{"formula": "fifth transition state in the aqueous cleavage of the Si-O bond of Si(NH2)2(OH)-OSiH3 (a cluster model of silicon oxynitride) by HF with H3PO4", "case": "3 further explicit waters, etchant at 1 mol/L, its parts already together, associative path; at this point: H transfer", "xc": "B3LYP-D4/C-PCM", "Si-O distance (bond to the leaving group) [Å]": 1.841, "magnitude of the imaginary frequency [cm-1]": 447}
{"formula": "SiH3N(CH3)2* on CoSi2(111) (Si-terminated) with 9.0 Cl per nm² pre-adsorbed", "case": "1.12 nm² cell", "xc": "r²SCAN+rVV10//rev-vdW-DF2", "remark": "the same calculation in rev-vdW-DF2 missed its lab check on clean surfaces; the surface itself rearranges; may include a further rebuilding of the surface", "adsorption energy (negative if bound) [eV]": -0.42}
{"formula": "cubic yttrium sesquioxide", "case": "Ge substitutional on Y next to a Ca substitutional on Y, charge 0, on the Y site with 6 O at 2.25 to 2.33 Å, atom: Ca with 6 O at 2.27 to 2.62 Å, part of the defect", "xc": "HSE06 ΔSCF on r²SCAN geometries", "remark": "such values missed their lab check, which had only other elements", "core-level Ca 2p binding-energy shift (relative to Ca on Y's site at charge -1) [eV]": 0.50}
{"formula": "Rh(PF3) adsorbed on Si-terminated MnP-type RhSi(011) (axes b < a < c) precovered with 12.6 Si per nm²", "case": "1.58 nm² cell", "xc": "rev-vdW-DF2", "remark": "the search may have missed a lower arrangement of the layer", "net Bader charge on the adsorbate [e]": -0.56, "work function change on adsorption [eV]": 0.10, "highest harmonic wavenumber of the adsorbate [cm-1]": 818}
{"formula": "amorphous In-Ga oxide (In:Ga = 1:1)", "case": "O atom (bonded to 1 In and 2 Ga; to 1 In and 3 Ga without the defect; 2.60 Å from the defect) at an O vacancy (charge +2; the missing O was bonded to 2 In and 2 Ga; nearest metals Ga at 2.0 Å, Ga at 2.1 Å, In at 2.4 Å, In at 2.5 Å and Ga at 3.2 Å)", "xc": "LAK on r²SCAN geometries", "remark": "such values missed their lab check; a learned potential made the glass", "quadrupole coupling C_Q of ¹⁷O [MHz]": 4.64}
{"formula": "wurtzite gallium mononitride", "sg": "P63mc, no. 186", "case": "P substitutional on N next to a P substitutional on N, charge +1, spin 1/2, about Cs symmetry, nucleus: P with 4 Ga at 2.23 to 2.29 Å, part of the defect and with the most spin, mean of 2 alike", "xc": "DD-PBE0 on HSE06 geometries", "remark": "this charge is never the stable one; the isotropic part lacks core polarization", "isotropic ³¹P hyperfine coupling a [MHz]": 143, "axial ³¹P hyperfine coupling b (A∥ = a + 2b) [MHz]": 117}
{"formula": "gaseous SnH3(vinyl)", "case": "name: trihydrido(vinyl)tin", "xc": "binary-encounter-Bethe (BEB) theory on Hartree-Fock orbitals with an ωB97M-V threshold", "remark": "this method missed its lab check", "peak total electron-impact ionization cross section [Å²]": 9.86}
{"formula": "amorphous In-Ga-Zn oxide (In:Ga:Zn = 2:1:2)", "case": "O atom (bonded to 1 In, 1 Ga and 2 Zn; 2.72 Å from the defect) at an O vacancy holding one H (charge -1; as H on metal; the missing O was bonded to 1 In, 1 Ga and 1 Zn; nearest metals Ga at 1.5 Å, Zn at 1.9 Å, In at 2.0 Å, Zn at 3.4 Å and Zn at 3.7 Å)", "xc": "LAK on r²SCAN geometries", "remark": "such values missed their lab check; a learned potential made the glass; it may ionize in a larger cell; metals trap two of the electrons, and in HSE06 such forms are almost never as stable as charge +1", "quadrupole coupling C_Q of ¹⁷O [MHz]": -2.42}
{"formula": "α-cristobalite SiO2(101) with single silanols (one OH per surface Si) at 4.9 per nm²", "case": "reaction O-Sb(NMe2)2* + H → O-Sb(NMe2)* + HNMe2 (ligand's removal by a hydrogen atom; following O-H* + Sb(NMe2)3 → O-Sb(NMe2)2* + HNMe2; the grafted Sb is bonded to one O of the surface), 1.63 nm² cell", "xc": "r²SCAN+rVV10", "remark": "not checked against measurements", "reaction energy (from the separated reactants to the separated products) [eV]": -1.38}
{"formula": "encounter complex in the gas-phase protolytic reaction of Nb(NH2)2Cl3 with NH3 yielding Nb(NH2)3Cl2 and HCl", "case": "singlet", "xc": "PBE0-D3(BJ)//ωB97X-D3(BJ)", "remark": "not checked against measurements", "enthalpy at 298 K relative to the separated reactants [kJ/mol]": -91.7}
{"formula": "the reaction RhCl(CO)2* → RhCl(CO)* + CO* on Rh(111) precovered with 5.0 C2H5 per nm²", "case": "1.01 nm² cell", "xc": "harmonic transition-state theory on r²SCAN+rVV10//rev-vdW-DF2", "remark": "the same calculation in rev-vdW-DF2 missed its lab check on clean surfaces' barriers; the layer rearranges into a higher form than its reference, and a lower one may exist; the saddle has no imaginary mode on a rigid slab; the slab's lower magnetic state isn't used; may be too fast, as any rise to the separated fragments isn't counted", "log10 of the forward rate constant in s⁻¹ (200 °C)": 12.7, "log10 of the forward rate constant in s⁻¹ (300 °C)": 12.7, "log10 of the forward rate constant in s⁻¹ (400 °C)": 12.6}
{"formula": "transition state of the gas-phase abstraction Co(tmeda)Cl2 + NH2 → Co(CH3N(CH3)CH2CHN(CH3)CH3)Cl2 + NH3", "case": "triplet path; tmeda: tetramethylethylenediamine", "xc": "ωB97X-D3(BJ)", "remark": "spin-contaminated", "C-H distance (breaking bond) [Å]": 1.19, "C-H Mayer bond order (breaking bond)": 0.72, "N-H distance (forming bond) [Å]": 1.61, "N-H Mayer bond order (forming bond)": 0.26}
{"formula": "clean Ge(001)-2×1", "case": "band of the Ge-Si stretch of SiH2 bonded to C and Ge (one mode per cell) at the reacting site after the step SiH3CH3(g) → SiH2CH3* + H* (at the two atoms of one dimer (bare Ge and bare Ge)), 2.6 nm² cell", "xc": "rev-vdW-DF2", "remark": "not checked against measurements; the product may have lower forms", "infrared intensity (per cell, field normal to the surface) [km/mol]": 0.0}
{"formula": "amorphous gallium zinc oxide with an atomic Ga:Zn ratio of 1:5", "case": "Zn atom (bonded to 4 O; 2.44 Å from the defect) at interstitial H (charge +1; as a hydroxyl; nearest metals Ga at 2.4 Å, Zn at 2.4 Å, Zn at 2.5 Å, Ga at 2.6 Å and Zn at 2.7 Å)", "xc": "HSE06 on r²SCAN geometries", "remark": "such values missed their lab check; a learned potential made the glass", "quadrupole coupling C_Q of ⁶⁷Zn [MHz]": -29.3}
{"formula": "fluorinated (001) surface of monoclinic HfO2 with a bridging F coverage of 7.6 nm⁻²", "case": "Cl atom (bonded to Hf of the surface) of reacted SiCl4 (split into Cl3Si (on Hf and O) and Cl (on Hf)), coverage 0.95 per nm²", "xc": "r²SCAN ΔSCF on r²SCAN+rVV10 geometries", "remark": "its lab check passed, but had no case like this; one of several forms of this termination; the surface is metastable, as it has a lower form; other products may be lower", "core-level Cl 2p3/2 binding energy (from the vacuum level of the adsorbate-free surface, calibrated to one measured line) [eV]": 203.65}
{"formula": "amorphous gallium zinc oxide with an atomic Ga:Zn ratio of 5:1", "case": "O atom (bonded to 3 Ga at 1.84 to 1.98 Å), defect-free, quenched sample 4", "xc": "r²SCAN with semicore states", "remark": "such values missed their lab check; a learned potential made the glass", "quadrupole coupling C_Q of ¹⁷O [MHz]": 5.39}
{"formula": "CH3O-precovered (7.9 nm⁻²), Si-terminated TaSi2(10-12) with adsorbed SiH2I2", "case": "1.53 nm² cell", "xc": "r²SCAN+rVV10//rev-vdW-DF2", "remark": "the same calculation in rev-vdW-DF2 missed its lab check on clean surfaces; the surface itself rearranges; the layer rearranges into a lower form than its reference; an adsorbed state may be short-lived; it may split as it lands; the layer has a lower arrangement that the search missed; the search may have missed a lower arrangement of the layer; may include a further rebuilding of the surface; it binds differently on the clean surface", "change in adsorption energy from the clean surface (positive if weaker) [eV]": 0.75}
{"formula": "Sn_Mo in a-Mo2C", "case": "mean over sites", "xc": "r2SCAN", "remark": "not checked against measurements; a learned potential made the glass; some hops differ from the host atom's; sites were chosen for an easy hop of the host's atom", "binding energy to a neighbouring Mo vacancy (positive if they attract) [eV]": 0.45}
{"formula": "amorphous indium zinc oxide with an atomic In:Zn ratio of 5:1", "case": "Zn atom (neighbours O at 1.89, 1.98 and 2.02 Å; H at 1.69 Å; nearest metal In at 2.88 Å; 1.69 Å from the defect) at interstitial H (charge -1; as H on metal; nearest metals Zn at 1.7 Å, In at 2.0 Å, Zn at 2.5 Å, Zn at 3.2 Å and In at 3.3 Å)", "xc": "r2SCAN", "remark": "such values missed their lab check; a learned potential made the glass; usually not the lowest form at this charge", "quadrupole coupling C_Q of ⁶⁷Zn [MHz]": 14.9, "field-gradient asymmetry η": 0.79}
{"formula": "the gas-phase dissociative electron attachment e⁻ + Se(OH)(OtBu) → Se(OtBu)⁻ + OH", "xc": "CCSD(T)//ωB97X-D3(BJ)", "remark": "not checked against measurements", "thermochemical threshold energy at 0 K [eV]": 1.06}
{"formula": "diffusion of the interstitial O along the coincidence interface of C54 TiSi2(001) with Si-terminated 3C-SiC(111)", "case": "matched at 3:7 surface cells, rotated by 10.7°, SiC strained by 1.6% and 1%, with a the shortest axis and c the longest", "xc": "r2SCAN", "remark": "this method missed its lab check; an idealized interface", "segregation energy from the same defect in bulk TiSi2 (negative if bound) [eV]": -2.46}
{"formula": "Cu (copper)", "sg": "Fm-3m, no. 225", "case": "ordered alloy with Mo substituting for 1 of 16 Cu atoms, neutral Cu15Mo cell of symmetry Im-3m, in tension along [110], other stresses relaxed", "xc": "RPBE", "true tensile stress (at 10% tensile strain) [GPa]": 3.10}
{"formula": "hydroxylated wz-ZnO(0001) (5.6 μ-OH nm⁻²)", "case": "surface O atom (bonded to H and Zn, and to Ga of the adsorbate; 0.5 Å above the adsorbate-free surface's top heavy atom) beside the adsorbed product of the step O-GaMe2* + H2O → O-GaMe(OH)* + CH4 (earlier: GaMe3 binds at O-H and loses Me as CH4), coverage 0.92 per nm²", "xc": "r²SCAN ΔSCF on r²SCAN+rVV10 geometries", "remark": "its lab check passed, but had no case like this; the slab has an unscreened polarization field; the product may have lower forms", "final-state (screening) part of the O 1s shift (relative to the substrate's own line) [eV]": 1.16}
{"formula": "shorted capacitor of polar (Pca21) ZrO2 (001) on Ti-ended TiN(111) and under Mo(110)", "case": "8 cation planes thick, rock-salt TiN and bcc Mo strained to fit the film, abrupt single-domain model, polarization counted from cubic fluorite, polarized toward the top interface", "xc": "TASK on r²SCAN+rVV10 geometries", "remark": "not checked against measurements", "out-of-plane electric field in the film (negative if it opposes the polarization) [MV/cm]": 4.1}
{"formula": "encounter complex in the gas-phase protolytic reaction of SiF4 with (CH3)3CNH2 yielding SiF3NHC(CH3)3 and HF", "case": "singlet", "xc": "PW6B95-D3(BJ)//ωB97X-D3(BJ)", "remark": "not checked against measurements", "enthalpy at 298 K relative to the separated reactants [kJ/mol]": -43.7}
{"formula": "the reaction SiH3N(CH3)2* → N(CH3)2* + SiH3* on Ru/Si-terminated CsCl-type RuSi(110) precovered with 14.4 Si per nm²", "case": "0.97 nm² cell", "xc": "rev-vdW-DF2", "remark": "this method missed its lab check on clean surfaces' barriers", "activation barrier from the adsorbed reactant [eV]": 0.50, "energy of the transition state relative to the gas-phase reactant [eV]": -0.18}
{"formula": "HfZrO4", "sg": "P21", "case": "Ta on Zr's site, an ordered alloy", "xc": "r2SCAN", "Bader charge of the Ta atom (defect charge -3) [e]": 1.62}
{"formula": "bare In0.5Ga0.5As(110)", "case": "etch step *InCl + HCl(g) → *InCl-Cl + H (on 1 As) (HCl splitting its H-Cl bond; once the site has reacted with 1 HCl), 1.46 nm² cell", "xc": "r²SCAN+rVV10", "remark": "not checked against measurements; a higher saddle may lie on the way; other bonds change too; the alloy is an ordered stand-in; the product isn't quite the equation's; the saddle covers only a later part of the step; the saddle covers only part of the step", "reverse barrier [eV]": 0.62}
{"formula": "baddeleyite (zirconium(IV) oxide)", "case": "N substitutional on O, on the O site with 3 Zr neighbours at a mean 2.09 Å, net spin 1 μB at charge +2 and 0 μB at charge +1, in a metastable form at charge +1", "xc": "HSE06", "remark": "it has rearranged away from the named sites; one charge is never the lowest (negative U); such values missed their lab check", "relaxation energy (charge +2, from the geometry of charge +1) [eV]": 1.74, "Huang Rhys factor (charge +2, from the geometry of charge +1)": 59, "effective phonon energy (charge +2, along the +2/+1 configuration coordinate) [meV]": 26, "relaxation energy (charge +1, from the geometry of charge +2) [eV]": 1.28, "Huang Rhys factor (charge +1, from the geometry of charge +2)": 37, "effective phonon energy (charge +1, along the +2/+1 configuration coordinate) [meV]": 30}
{"formula": "reaction Ti(N(CH3)2)2Cl2* + H* → Ti(N(CH3)2)2Cl* + HCl* on Al-terminated γ-TiAl(110) precovered with 6.6 H per nm²", "case": "1.37 nm² cell", "xc": "r²SCAN+rVV10//rev-vdW-DF2", "remark": "the same calculation in rev-vdW-DF2 missed its lab check on clean surfaces' barriers; the layer has a lower arrangement that the search missed; the layer rearranges into a lower form than its reference; only an estimate, as no saddle converged; the slab's lower magnetic state isn't used", "energy of the transition state less that on the clean surface, both relative to the gas [eV]": -0.38}
{"formula": "dissociation of adsorbed HF into adsorbed F and H on Si-terminated Mo3Si(110) precovered with 8.9 F per nm²", "case": "1.35 nm² cell", "xc": "RPBE//rev-vdW-DF2", "remark": "the surface itself rearranges; it binds differently on the clean surface", "energy of the transition state less that on the clean surface, both relative to the gas [eV]": 0.10}
{"formula": "F-43m SiGe containing 7.3×10²⁰ cm⁻³ of Be_Si defects (3.12% of Si sites)", "case": "ordered alloy, periodic array of neutral dopants, at the undoped r2SCAN lattice, no spin-orbit coupling", "xc": "r2SCAN", "remark": "not checked against measurements", "energy of the conduction valley at L relative to the band edge (undoped host) [eV]": 0.421, "change on doping in the energy of the conduction valley at L relative to the band edge [eV]": 0.012}